First-principles data

Within r2SCAN, Zr₆In₅Ga (space group Immm) is found to have an ε2 at 3 eV excluding the intraband (Drude) term of 16 and an ε2 at 5 eV excluding the intraband (Drude) term of 13.
Within r2SCAN, LaInSnGe (space group Pmmm) is found to have a density of states at the Fermi level of 0.48 per eV per atom.
Hf2RhAl3 (space group P63/mmc) was studied in r2SCAN, where its ε2 at 3 eV excluding the intraband (Drude) term equals 14 and its ε2 at 5 eV excluding the intraband (Drude) term equals 8.3.
Within r2SCAN, Mg₃Pd₂ (space group R3̄) is found to have an electric field gradient Vzz at Pd of -5.63 ×10²¹ V/m², an asymmetry parameter of the electric field gradient at Pd of 0.47, an unsigned quadrupole coupling constant (QCC) of Pd of 89.8 MHz and a highest zero-field quadrupole resonance frequency of the Pd nuclei of 25.9 MHz.
rubidium disilicate (space group C2/c) was studied in r2SCAN, where its calculated Eg (direct) equals 4.76 eV.
Y₂Ru₃ (space group Cmce) was studied in r2SCAN, where its Ru–Ru nearest-neighbor distance equals 2.43 Å and its nearest-neighbour bond length d(Y–Ru) equals 2.97 Å.
Zr₂N₂Se (space group Immm) was studied in HSE06, where its calculated Eg (direct) equals 2.49 eV and its calculated SOC-corrected band gap equals 2.47 eV.
Within HSE06, RbLiNpO₃ (space group Cmcm) is found to have a calculated electronic band gap of 2.92 eV.
Within r2SCAN, Sc₂Zr₃Rh₂ (space group C2/m) is found to have a ⟨V_Bader⟩(Sc) of 13.6 Å3, a ⟨V_Bader⟩(Zr) of 20.6 Å3 and a ⟨V_Bader⟩(Rh) of 28.9 Å3.
Within r²SCAN+U, AgCu₃F₇ (space group C2/m) is found to have a largest magnetic moment from the spin density integrated over an atomic sphere of 0.80 Bohr magnetons.
Sn₃(P₂O₇)₂ (space group P1̄) was studied in r²SCAN+rVV10 shifted to the HSE06 gap, where its n(589 nm) at 19° from the b axis equals 1.68, its n(589 nm) at 12° from c equals 1.73 and its index of refraction at 589 nm along a principal axis tilted 9° from a equals 1.74.
Li2BeGeSe4 (space group I-4) was studied in r2SCAN, where its 11 component of the elastic stiffness tensor in Voigt notation equals 65.1 GPa, its 12 component of the elastic stiffness tensor in Voigt notation equals 23.6 GPa, its 13 component of the elastic stiffness tensor in Voigt notation equals 36.6 GPa, its 33 component of the elastic stiffness tensor in Voigt notation equals 56.5 GPa, its 44 component of the elastic stiffness tensor in Voigt notation equals 33.4 GPa and its 66 component of the elastic stiffness tensor in Voigt notation equals 22.2 GPa.